Calculated properties

With HSE06 ΔSCF on r2SCAN+rVV10 geometries, we obtain for a C atom (bonded to 2 H, C and Al; C-C 1.53 Å, C-Al 1.97 Å; one of 2 alike) of intact adsorbed AlEt3 on SiO2(101) (α-cristobalite, OSiMe3: 2.4 nm⁻², OH: 2.4 nm⁻²) (adsorbed at an areal density of 0.61/nm²) (remark: its lab check passed, but had no case like this; one of several forms of this termination) a C 1s BE (vs. E_vac of the adsorbate-free surface, one-point calibration to experiment) of 287.54 eV.